First-principles data

Compound & Theory & Smallest bond length between N of the adsorbate and Si of the surface [angstrom] & Smallest bond length between Si of the adsorbate and Ni of the surface [angstrom] & d_min(Si_ads-Si_surf) [angstrom] & Longest C–N bond in the adsorbed species [angstrom] & C-C bond length of the adsorbed species [angstrom] & Intramolecular C–Si bond length of the adsorbed species [angstrom] \\
\hline
SiHC(CH3)(NCH3)2 on (010)-oriented NiSi with a mixed Ni/Si terminating layer (crystal axes chosen so that b < a < c) & rev-vdW-DF2 & 1.76 & 2.29 & 2.43 & 1.47 & 1.53 & 2.04 \\